Formula & Space group & Method & Formation energy per atom [eV atom⁻¹] \\
\hline
BaCo$_2$O$_4$ & Ama2, no. 40 & r²SCAN+U & -1.72 \\
Na$_2$HgO$_2$ & I4/mmm, no. 139 & r²SCANh & -1.19 \\
Cs$_4$CoO$_4$ & I$\bar{4}$, no. 82 & PBE & -1.17 \\
Ta$_3$SiB$_4$ & Pmmm, no. 47 & PBE & -0.54 \\
K$_2$CoO$_2$ & Pnma, no. 62 & r2SCAN & -1.34 \\
ordered K$_{0.5}$Na$_{0.5}$CrO$_2$ & Imma, no. 74 & r2SCAN & -2.08 \\
VF$_2$ & P4$_2$/mnm, no. 136 & r2SCAN & -3.04 \\
Na2AlCrO4 & Pmc21 & PBE & -2.17 \\
Pb$_2$MgTeO$_6$ & R3, no. 146 & r2SCAN & -1.64 \\
Ba$_2$PbTeO$_6$ & R$\bar{3}$, no. 148 & r2SCAN & -2.11 \\
KSbF6 & Ia-3 & r2SCAN & -2.77 \\
Zr$_2$Fe$_3$Pt & R$\bar{3}$m, no. 166 & PBE & -0.48 \\